Simulation summary

We ran DFT-r2SCAN on TiZrN2 (C2/m) (remark: doubtful) and found that its formation energy is -1.93 eV/atom.

When Mo4S4Se3Te (Pm) is calculated with rev-vdW-DF2, the harmonic mean of the directional hole effective masses is 1.014 mₑ.